DFT results

r2SCAN gives Ga on Al's site next to interstitial H in α-Al2O3 [R-3c] (net spin 0 μB at charge +1 and 1 μB at charge 0, in a metastable form at charge +1) (remark: one charge is never the lowest (negative U); this method missed its lab check) an ε(+1/0) − E$_v$ of 4.99 eV and an E$_c$ − ε(+1/0) of 2.16 eV.